First-principles data

DFT (r2SCAN) run on Li2TiSiO5 (space group No. 62) finished: ion-clamped dielectric constant = 3.34, lowest optic-mode frequency ω_opt,min = 111 cm⁻¹, highest optical phonon frequency for q → 0 including the nonanalytic term = 1060 cm⁻¹, polar coupling factor 1/ε(∞) − 1/ε(0) = 0.2034
DFT (r2SCAN) run on Sr4Tl2N (space group No. 141) finished: net magnetization = 0.00 μB/atom
DFT (r2SCAN) run on Nb3Co (space group Pm-3n), (111) surface finished: vacuum work function = 3.71 eV
DFT (r2SCAN) run on Ti2Cu (space group No. 139) finished: ρ_ph(300 K) along the best-conducting direction (r2SCAN) = 25.78 micro-ohm cm, resistivity ratio of the least conductive to the most conductive direction at the r2SCAN level = 1.13, Ziman resistivity ρ_e-ph at T = 77 K = 4.19 micro-ohm cm, r2SCAN phonon-limited TCR at 300 K = 0.366 % per K, electron transport lifetime τ_tr at 300 K (Drude model, r2SCAN) = 14.5 fs, Drude plasma frequency calculated with r2SCAN = 3.55 eV